DFT results

N_O defect in a-In-Ga-Zn-O with a cation ratio of In:Ga:Zn = 5:1:6, at an O site originally bonded to Zn at 2.02 Å, In at 2.14 Å, Zn at 2.24 Å, In at 2.36 Å, Fermi level at the conduction band minimum, against ½N2 and ½O2 by DD-PBE0 (remark: a learned potential made the glass; not checked against measurements, and a related check on crystals missed; one site in one model) → formation energy in charge state +1 5.00 eV, formation energy in charge state -1 3.85 eV
CH3N(C)CHCH2N(CH2)CH2 on Al/Co-terminated CoAl(110) by optB88-vdW//rev-vdW-DF2 (remark: the same calculation in rev-vdW-DF2 missed its lab check) → formation energy w.r.t. CH4(g) + NH3(g) + H2(g) 6.28 eV
F_O defect in a-In-Ga-Zn-O with a cation ratio of In:Ga:Zn = 2:1:1, at an O site originally bonded to Zn at 1.98 Å, In at 2.07 Å, In at 2.15 Å, In at 2.28 Å, Fermi level at the conduction band minimum, against ½F2 and ½O2 by r²SCAN (remark: a learned potential made the glass; not checked against measurements; one site in one model; in a larger cell the conduction band may take its electrons) → formation energy in charge state -1 -0.13 eV
Co(CH3CH(CH3)NC(CH2)NCH(CH3)CH3)(iPr-amd) adsorbed on Si-terminated CoSi2(111), iPr-amd: N,N'-diisopropylacetamidinate by r2SCAN+rVV10//rev-vdW-DF2 (remark: the same calculation in rev-vdW-DF2 missed its lab check) → E_f (vs. Co(s), CH4(g), NH3(g), H2(g)) 13.37 eV
H interstitial in amorphous In-Ga-Zn-O (In:Ga:Zn = 2:2:1), mean over sites, Fermi level at the conduction band minimum, against ½H2 by HISS (remark: a learned potential made the glass; not checked against measurements) → formation energy in charge state +1 -0.36 eV, formation energy in charge state -1 (hydride configurations only for charge -1) 0.83 eV
SiN adsorbed on Ru(0001) by RPBE//rev-vdW-DF2 (remark: the same calculation in rev-vdW-DF2 missed its lab check) → formation energy w.r.t. NH3(g) + SiH4(g) + H2(g) -0.27 eV
Al(acac)I adsorbed on Al/Ni-terminated NiAl(110), acac: acetylacetonate by rev-vdW-DF2 (remark: this method missed its lab check; some starts fell apart, so it may be short-lived) → formation energy E_f with respect to solid aluminum and gaseous CH4, H2O, HI and H2 1.02 eV
F on O's site in amorphous In-Ga-Zn oxide (In:Ga:Zn = 1:3:6), at an O site originally bonded to Ga at 1.83 Å, Zn at 2.04 Å, In at 2.13 Å, Fermi level at the conduction band minimum, against ½F2 and ½O2 by HSE06 (remark: a learned potential made the glass; not checked against measurements; one site in one model) → formation energy in charge state +1 -0.56 eV, formation energy in charge state -1 0.31 eV
Al(hfac) adsorbed on Cu(111), hfac: hexafluoroacetylacetonate by r2SCAN+rVV10//rev-vdW-DF2 (remark: the same calculation in rev-vdW-DF2 missed its lab check) → formation energy E_f with respect to solid aluminum and gaseous H2O, CH4, HF and H2 8.05 eV
(CH3)3CNH(ads) on Mo3Si(110) with Si termination by optB88-vdW//rev-vdW-DF2 (remark: the same calculation in rev-vdW-DF2 missed its lab check) → formation energy w.r.t. CH4(g) + NH3(g) + H2(g) 1.46 eV
Ti(CH2) on the Si-terminated (021) facet of TiSi2 in the C49 structure (axis convention a < c < b) by rev-vdW-DF2 (remark: this method missed its lab check) → reaction energy of formation from solid titanium, gaseous CH4 and gaseous H2 0.14 eV
Al(MeCp)Cl adsorbed on Al/Sc-terminated Al3Sc(111) by RPBE//rev-vdW-DF2 (remark: the same calculation in rev-vdW-DF2 missed its lab check) → E_f (vs. Al(s), CH4(g), HCl(g), H2(g)) 5.75 eV